Simulation summary

## monoclinic ordered In₀.₅GaAl₀.₅O₃(001) in #15, d_slab = 7.8 Å
MACE-MPA-0 (machine-learned potential) results
specific surface energy: 1.16 J m-2

## orthorhombic Nb₂WTiO₈(010) in #65, d_slab = 10.3 Å
PET-OMat-S (machine-learned potential) results
specific surface energy: 0.55 J m-2

## orthorhombic BaCaCdAs₂(100) in #36, d_slab = 8.8 Å
HISS results
remark: doubtful: it includes the strain energy of another functional's geometry
specific surface energy: 0.85 J m-2

## orthorhombic CaPtGe(100) in #44, d_slab = 6.5 Å
HSE06 hybrid DFT results
remark: doubtful: it includes the strain energy of another functional's geometry
specific surface energy: 1.12 J m-2

## monoclinic Fe₂Pd₅(001) in #15, d_slab = 3.5 Å
PET-OMat-S (machine-learned potential) results
specific surface energy: 1.73 J m-2

## tetragonal NiAgAl₂(110) in #123, d_slab = 10.2 Å
DFT-LDA results
remark: doubtful: it includes the strain energy of another functional's geometry
specific surface energy: 1.51 J m-2

## Tl4InBr5 in I4/m, (100) surface, 5.2 Å film
PET-MAD-S 1.6 (machine-learned potential) results
specific surface energy: 0.14 J m-2

## monoclinic Mg₆Pt₅Ag(001) in #10, d_slab = 20.5 Å
HISS results
remark: doubtful: it includes the strain energy of another functional's geometry
specific surface energy: 1.34 J m-2

## cubic tantalum dihydride(111) in #225, d_slab = 15.6 Å
r2SCAN meta-GGA results
specific surface energy: 1.07 J m-2

## Co3Ni8 in C2/m, (100) surface, 3.8 Å film
r2SCAN meta-GGA results
specific surface energy: 2.67 J m-2

## tetragonal Mg₅Zn(110) in #123, d_slab = 11.2 Å
rev-vdW-DF2 results
remark: doubtful: it includes the strain energy of another functional's geometry
specific surface energy: 0.79 J m-2

## OsBiSe in P21/c, (010) surface, 12.8 Å film
DFT (PBEsol) results
specific surface energy: 1.09 J m-2

## cubic MnRuNiGa(110) in #216, d_slab = 8.3 Å
DFT (PBEsol) results
specific surface energy: 2.10 J m-2

## monoclinic RbCl₂F(010) in #8, d_slab = 11.5 Å
r2SCAN meta-GGA results
specific surface energy: 0.13 J m-2

## tetragonal ordered CuIn₀.₅Al₀.₅Te₂(100) in #82, d_slab = 9.1 Å
HSE06 hybrid DFT results
specific surface energy: 0.60 J m-2

## orthorhombic NaNpCO₅(100) in #31, d_slab = 7.3 Å
DFT (PBEsol) results
specific surface energy: 0.91 J m-2

## tetragonal YRh₂B₂C(100) in #139, d_slab = 7.5 Å
HSE06 hybrid DFT results
remark: doubtful: it includes the strain energy of another functional's geometry
specific surface energy: 1.98 J m-2

## orthorhombic Ba₂MgAs₂(100) in #36, d_slab = 9.1 Å
DFT (PBEsol) results
specific surface energy: 0.81 J m-2

## CoAgAl2 in Fm-3m, (110) surface, 8.5 Å film
EAM (force field) results
specific surface energy: 1.05 J m-2

## hexagonal Ru₅Rh(112̄0) in #187, d_slab = 8.1 Å
r2SCAN meta-GGA results
specific surface energy: 3.51 J m-2

## hexagonal Rb₃OI(112̄0) in #194, d_slab = 15.4 Å
r²SCAN+D4 results
specific surface energy: 0.17 J m-2

## B2 BeCu(110), d_slab = 20.7 Å
DFT (PBEsol) results
specific surface energy: 2.09 J m-2

## tetragonal In₂PBi(110) in #122, d_slab = 4.5 Å
PET-OMat-S+D3(BJ) (machine-learned potential) results
specific surface energy: 0.47 J m-2

## tetragonal AuAgIn(110) in #107, d_slab = 6.7 Å
HISS results
remark: doubtful: it includes the strain energy of another functional's geometry
specific surface energy: 0.64 J m-2

## monoclinic Ca₃Ga₄Si₂(001) in #12, d_slab = 16.5 Å
HSE06 hybrid DFT results
remark: doubtful: it includes the strain energy of another functional's geometry
specific surface energy: 0.74 J m-2

## orthorhombic Ti₅Ge(010) in #65, d_slab = 6.4 Å
r²SCAN+SOC results
specific surface energy: 2.15 J m-2

## rhombohedral ordered Cd₀.₈Hg₀.₂S₀.₆Se₀.₄(010) in #160, d_slab = 6.3 Å
r2SCAN meta-GGA results
specific surface energy: 0.40 J m-2

## NiSn in P6/mmm, (10-11) surface, 5.2 Å film
HSE06 hybrid DFT results
remark: doubtful: it includes the strain energy of another functional's geometry
specific surface energy: 1.12 J m-2

## wurtzite MgS in P63mc, (11-20) surface, 18.1 Å film
PET-OMAD-S (machine-learned potential) results
specific surface energy: 0.58 J m-2

## orthorhombic sodium bifluoride(001) in #58, d_slab = 8.6 Å
SCAN results
remark: doubtful: it includes the strain energy of another functional's geometry
specific surface energy: 0.37 J m-2

## orthorhombic dicalcium manganate(010) in #55, d_slab = 4.6 Å
r2SCAN meta-GGA results
specific surface energy: 1.81 J m-2

## hexagonal YAgSn(101̄0) in #186, d_slab = 8.1 Å
HSE06 hybrid DFT results
remark: doubtful: it includes the strain energy of another functional's geometry
specific surface energy: 1.31 J m-2